First-principles data

* amorphous SiO2 of low density, reaction Si-O + HF → Si-F + H-O of one molecule with one Si-O bond, at one 1.62 Å bond picked as typical, with the attacked Si bonded to 4 O, and the leaving O to 2 Si at an angle of 129° to the bond: r2SCAN+rVV10 (remark: barely checked against measurements; the glass is a bond-switching model; probably about 0.2 eV too low, to judge by coupled cluster on molecules) E(TS) − E(free molecule) − E(empty glass) 0.85 eV, barrier height from the molecule's lowest-energy configuration adjacent to the bond 1.30 eV